Calculated properties

1. Sc-doped rutile TiO2 with 2 Sc replacing Ti and 1 O vacancy per 8 formula units, lowest arrangement found, (101) film clamped to the lattice of SnO2, space group P1, the ideal rutile cell's axes: DFT-PBEsol (remark: not checked against measurements; the film keeps a shear from its dopants' order) cell length a 4.756 Å, b lattice parameter 4.772 Å, c 3.021 Å